Computed values

When substitutional magnesium on the boron site (MgB) in boron nitride (BN) (F-43m, no. 216) (charge 0, spin 1/2, about C3v symmetry, nucleus: Mg with 4 N at 1.82 to 1.87 Å, part of the defect, 1.87 Å from the atom with the most spin) is calculated with r2SCAN on HSE06 geometries (remark: the isotropic part lacks core polarization), the isotropic part of the ²⁵Mg hyperfine tensor is 5.52 MHz and the b(²⁵Mg) = (A∥ − a)/2 is -2.70 MHz.

When gaseous YCl3(NMe3) (name: trichloro(trimethylamine)yttrium) is calculated with G0W0@ωB97X-D3(BJ)//ωB97X-D3(BJ) (remark: not checked against measurements), the negative of the energy of occupied level 13 relative to vacuum, counted from the highest, degenerate levels grouped is 23.6 eV, the negative of the energy of occupied level 14 relative to vacuum, counted from the highest, degenerate levels grouped is 24.3 eV, the negative of the energy of occupied level 15 relative to vacuum, counted from the highest, degenerate levels grouped is 30.2 eV and the negative of the energy of occupied level 16 relative to vacuum, counted from the highest, degenerate levels grouped is 33.0 eV.

We ran r2SCAN on an In atom (bonded to 6 O; 3.65 Å from the defect) at interstitial H (charge +1; as a hydroxyl; nearest metals Ga at 2.4 Å, Ga at 2.4 Å, Ga at 3.0 Å, Ga at 3.1 Å and In at 3.4 Å) in a-InGaO (In:Ga = 1:2) (remark: such values missed their lab check, which had only other elements; a learned potential made the glass; the sign means little, as η is near 1) and found that its C_Q(¹¹⁵In) is -227 MHz and its quadrupolar asymmetry is 1.

We ran rev-vdW-DF2//r2SCAN+rVV10 on the reaction O-ZnEt* + H2O → O-Zn(OH)* + C2H6 (co-reactant's ligand exchange; following O-H* + ZnEt2 → O-ZnEt* + C2H6; the grafted Zn is bonded to one O and one OH of the surface) on hydroxylated rutile SnO2(110), with 4.7 terminal OH and 4.7 bridging OH per nm² (1.29 nm² cell) (remark: not checked against measurements; sensitive to the slab's thickness) and found that its energy of adsorption before reaction, with negative values for bound states is -0.73 eV and its best-site reaction energy including product desorption, from separated reactants to separated products (best of the sites found) is -0.41 eV.

When Sn-alloyed BaZrO3 perovskite with 2 Sn on the Zr sublattice per 8 formula units (1 SQS cell, stress = 0) is calculated with r2SCAN+rVV10 (remark: not checked against measurements), the energy of formation from the perovskites, 0.75 BaZrO3 + 0.25 BaSnO3 is -41.8 meV per formula unit.

We ran PBEsol on chromium at the coincidence-lattice interface of ruthenium (0001) with the titanium-terminated (111) face of TiN (areal solute density 1/1.01 nm⁻², commensurate 16:13 surface cells, θ = 13.9°, ε(TiN) = 0.3%, 0.3%) (remark: not checked against measurements; an idealized interface, with no sites tried inside the TiN) and found that its minimum segregation energy over all sites, relative to a substitutional site in bulk Ru (negative if bound) is -0.08 eV.

When the reaction Ti(N(CH3)2)Cl2* → Ti(N(CH3)2)Cl* + Cl* on Si/Ti-terminated Ti5Si3(0001) is calculated with rev-vdW-DF2 (remark: this method puts whole depositions too far uphill; the program warned about an electronic state), the energy of reaction with all species adsorbed separately is -0.49 eV.

When a surface Hf atom (bonded to 6 O, and to F of the adsorbate; 1.2 Å below the adsorbate-free surface's top heavy atom) beside intact adsorbed BF3 on pristine monoclinic HfO2(001) (coverage = 0.95/nm2) is calculated with PBEsol ΔSCF on r2SCAN+rVV10 geometries (remark: its lab check passed, but had no case like this; the surface is metastable, as it has a lower form; partly dissociated, with a bond stretched by over 18%; at best metastable, as a reacted form is lower; a bond of the surface opens; less sure for a transition metal in a compound), the Hf 4f7/2 BE shift from the substrate signal is 0.17 eV.

When substitutional rhenium on the gallium site (ReGa) in gallium arsenide (GaAs) (most favourable atomic arrangement for each defect charge) is calculated with HSE06, the isotropic elastic dipole in charge state +1 with the Fermi level at the VBM (positive for lattice expansion) is 0.6 eV.

When solid Os(C9H12)(acac)2 (C9H12 has SMILES C1=CC2CC=CC(C1)C2) (molecular crystal, space group P-1, 2 formula units per primitive cell, hypothetical packing copied from the Ru analogue) is calculated with rev-vdW-DF2 (remark: this method missed its lab check on differences between like compounds), the vibrational zero-point energy of the vapour relative to the solid is -3.9 kJ/mol.

We ran one-shot HSE06 on r2SCAN+rVV10 orbitals and geometries on a slab model of the antipolar orthorhombic Pbca ZrO2 (211) surface (free-standing, 5 cation layers) (10.1 × 5.3 × 5.1 Å cell setting, -3% equibiaxial strain, adsorbate-free) (remark: not checked against measurements) and found that its surface energy γ (mean of both faces, relative to the equally strained crystal) is 0.97 J/m2, its total energy referenced to the zero-strain bulk monoclinic phase (space group P21/c) is 391.2 meV per cation and its energy of the corresponding bulk at the same strain with respect to unstrained monoclinic (P21/c) bulk is 132.1 meV per cation.

We ran HSE06+D3(BJ)//r2SCAN+rVV10 on a 4-atom Zn cluster on hydroxylated α-Al2O3(0001), with 15.3 bridging OH per nm² (non-reacted adsorption configuration) (remark: the same calculation in r2SCAN+rVV10 missed its lab check; the flat form isn't level) and found that its energy of the heaped or upright form relative to the flat-lying form is -0.42 eV.

When titanium in an interstitial position (Ti_{i}) in cubic boron phosphide (charge state +1, 3 unpaired electrons) is calculated with r2SCAN + T-matrix (remark: not checked against measurements; leaves out scattering by the defect's spin or reorientation), the lowest resonant phonon-scattering frequency, sharp or broad, from the scattering phase shifts is 8.3 THz.

When F atom adsorption on the (111) surface of rhodium (Rh) (Fm-3m, no. 225) (F in a mid-terrace fcc site on unreconstructed vicinal (332), coordinated to 3 terrace Rh, close-packed B-type steps (triangular microfacet), terrace width 12.3 Å, one F per 8.0 Å of step) is calculated with PBEsol, the height h above the ideal (unrelaxed) terrace is 1.53 Å and the minimum F-Rh distance is 2.21 Å.

When an O atom (bonded to 2 Ga and 1 Zn; 3.07 Å from the defect) at an O vacancy holding two H (charge 0; as two H on metals; the missing O was bonded to 1 Ga and 3 Zn; nearest metals Zn at 1.7 Å, Zn at 2.0 Å, Ga at 2.3 Å, Zn at 2.9 Å and Ga at 3.2 Å) in amorphous In-Ga-Zn oxide (In:Ga:Zn = 1:3:2) is calculated with r2SCAN (remark: not checked against measurements; a learned potential made the glass; with the core hole its sign may differ), the initial-state chemical shift of the O 1s binding energy from its mean in the defect-free film is 0.27 eV and the O 1s binding energy shift in the initial-state approximation, relative to the same atom without the defect is 0.06 eV.

When a complex of substitutional fluorine on the carbon site and substitutional vanadium on the silicon site in 4H-silicon carbide (4H polytype, charge -1, spin 3/2, on the hexagonal site of Si and the quasi-cubic site of C, about Cs symmetry, nucleus: V with 1 F at 1.97 Å and 3 C at 2.04 to 2.13 Å, part of the defect and with the most spin) is calculated with HSE06 (remark: not checked against measurements), the CQ(⁵¹V) is 7.78 MHz and the η_EFG is 0.89.